Q: What does HSE06 on r²SCAN geometries give for an O atom (bonded to 2 In and 1 Ga; 3.48 Å from the defect) at interstitial H (charge -1; as a hydroxyl; nearest metals Zn at 2.3 Å, Zn at 2.4 Å, Ga at 3.0 Å, In at 3.0 Å and Zn at 3.0 Å) in reduced-density amorphous InGaZnO₄ (ρ = 5.53 g cm⁻³) (remark: such values missed their lab check; a learned potential made the glass; metals trap two of the electrons, and in HSE06 such forms are almost never as stable as charge +1; includes a lasting rearrangement of the glass)?
A: The ¹⁷O quadrupolar coupling constant C_Q is 5.50 MHz.